rhombohedral TeSe2 (R-3m); PET-MAD-S 1.6 (machine-learned potential) (remark: doubtful: it includes the strain energy of another functional's geometry); ΔEf -0.03 eV per atom
rhombohedral Ta2NbMo3 (R-3m); LAK; ΔEf 0.00 eV per atom
monoclinic Hf2TiS2Se4 (C2/m); PET-OMAD-S (machine-learned potential) (remark: doubtful: it includes the strain energy of another functional's geometry); ΔEf -1.34 eV per atom
orthorhombic BaLa2Zn2 (Cmmm); r2SCAN+SOC; ΔEf -0.15 eV per atom